Simulation summary

binary-encounter-Bethe (BEB) theory on G0W0 levels//ωB97X-D3(BJ) predicts that gaseous SiMe2(OEt) (name: ethoxodimethylsilicon) (remark: not checked against measurements) has a Maxwellian electron-impact ionization rate coefficient at Te = 2 eV of 6e-16 m³/s, a Maxwellian electron-impact ionization rate coefficient at Te = 3 eV of 4e-15 m³/s, a Maxwellian electron-impact ionization rate coefficient at Te = 5 eV of 2.4e-14 m³/s and a Maxwellian electron-impact ionization rate coefficient at Te = 10 eV of 1.2e-13 m³/s.

binary-encounter-Bethe (BEB) theory on G0W0 levels//ωB97X-D3(BJ) gives gaseous SeO (name: selenium monoxide) (remark: not checked against measurements) a Maxwellian electron-impact ionization rate coefficient at Te = 2 eV of 1.3e-16 m³/s, a Maxwellian electron-impact ionization rate coefficient at Te = 3 eV of 1.1e-15 m³/s, a Maxwellian electron-impact ionization rate coefficient at Te = 5 eV of 7.1e-15 m³/s and a Maxwellian electron-impact ionization rate coefficient at Te = 10 eV of 3.7e-14 m³/s.

binary-encounter-Bethe (BEB) theory on G0W0 levels//ωB97X-D3(BJ) predicts that gaseous TaMe (name: methyltantalum) (remark: not checked against measurements) has a Maxwellian electron-impact ionization rate coefficient at Te = 2 eV of 2.2e-15 m³/s, a Maxwellian electron-impact ionization rate coefficient at Te = 3 eV of 9.5e-15 m³/s, a Maxwellian electron-impact ionization rate coefficient at Te = 5 eV of 3.6e-14 m³/s and a Maxwellian electron-impact ionization rate coefficient at Te = 10 eV of 1.2e-13 m³/s.

binary-encounter-Bethe (BEB) theory on G0W0 levels//ωB97X-D3(BJ) gives gaseous TaMeCl3 (name: trichloro(methyl)tantalum) (remark: not checked against measurements) a Maxwellian electron-impact ionization rate coefficient at Te = 2 eV of 6e-16 m³/s, a Maxwellian electron-impact ionization rate coefficient at Te = 3 eV of 4.3e-15 m³/s, a Maxwellian electron-impact ionization rate coefficient at Te = 5 eV of 2.7e-14 m³/s and a Maxwellian electron-impact ionization rate coefficient at Te = 10 eV of 1.4e-13 m³/s.